Computed values

Crystal & Symmetry & Functional & Calculated band-gap energy [eV] \\
\hline
Sr$_4$PdO$_6$ & R$\bar{3}$c, rhombohedral & r²SCAN & 2.0 \\
Sc4ZrN4 & R-3m & r²SCANh & 0.0 \\